Q: What does r2SCAN give for the Ti-Rh-In compound Ti₂Rh₃In₂ (R-3m)?
A: The reflectance at 450 nm is 50 %, the reflectance at 550 nm is 48 %, the reflectance at 633 nm is 48 % and the reflectance at 650 nm is 48 %.